Computed values

Ba2Mg2Au2SiGe3 [C2] | OFR2 | density of states within about 0.4 eV of the Fermi level 0.281 states/eV per atom
barium hafnium indium oxide (Ba3Hf2InO9) [P-3m1, no. 164] | DFT (LDA) | density of states within about 0.4 eV of the Fermi level 0.694 states/eV per atom
titanium selenide (Ti3Se4) [P6_3/m, no. 176], Zr on the Ti site, 1 in 12 | r²SCAN+SOC (remark: doubtful: the average over energy may be far from the value at the Fermi level itself, and can even change the other way) | density of states within about 0.4 eV of the Fermi level 0.591 states/eV per atom
Fe2CrCSn [P4/mmm, no. 123], neutral Fe on the Cr site, 30-atom cell | DFT-PBEsol (remark: doubtful) | density of states within about 0.4 eV of the Fermi level 0.958 states/eV per atom | spin polarisation near the Fermi level -15.75 % | net spin moment of the cell 13.06 μB | largest spin moment on one atom 1.103 μB
Ta6SbAs8P3 [Cm, no. 8], far pair | OFR2 | density of states within about 0.4 eV of the Fermi level 0.149 states/eV per atom
B11 TiAu [P4/nmm], Ag substituting for Au, 25% Ag | DFT-PBEsol | density of states within about 0.4 eV of the Fermi level 0.596 states/eV per atom
paramontroseite VO2 | rev-vdW-DF2 | density of states within about 0.4 eV of the Fermi level 0.534 states/eV per atom | spin polarisation near the Fermi level 85.91 % | largest spin moment on one atom 1.010 μB
cadmium oxide (CdO) [Fm-3m, no. 225] | r²SCAN+D3(BJ) (remark: doubtful: the average over energy may be far from the value at the Fermi level itself, and can even change the other way) | density of states within about 0.4 eV of the Fermi level 0.237 states/eV per atom
Sr3RuO6 [R-3], neutral O vacancy (site 2 of 2), 40-atom cell | AM05 | density of states within about 0.4 eV of the Fermi level 0.364 states/eV per atom | spin polarisation near the Fermi level 84.91 % | net spin moment of the cell 10 μB | largest spin moment on one atom 1.649 μB
HfTiPt2Se6Te2 [P1, no. 1] | DFT-r2SCAN (remark: doubtful: the average over energy may be far from the value at the Fermi level itself, and can even change the other way) | density of states within about 0.4 eV of the Fermi level 0.230 states/eV per atom
C15 TaCr2, Ag on the Ta site, 1 in 8 | DFT-HSE06 | density of states within about 0.4 eV of the Fermi level 0.506 states/eV per atom
zirconium niobium carbide (Zr6NbC7) [R-3m, no. 166] | rev-vdW-DF2 | density of states within about 0.4 eV of the Fermi level 0.218 states/eV per atom